DFT results

crystal	space group	functional	formation energy from the elements [eV atom⁻¹]
VTaGe	I4/mmm	HSE06	-0.16